Calculated properties

According to MS2, 4H-ZnS [P63mc] (started as P63mc) has an energy relative to zinc blende of 1.27 meV per atom.

At the DFT (PBEsol) level, BN [P6$_{3}$/mmc, no. 194] shows an energy relative to zinc blende of 1702 meV per atom.

At the MEAM (force field) level, 15R-CSi shows an energy relative to zinc blende of 4.97 meV per atom.

At the DFT (PBE) level, wurtzite CdTe [P63mc] (remark: doubtful: it includes the strain energy of another functional's geometry) shows an energy relative to zinc blende of 4.13 meV per atom.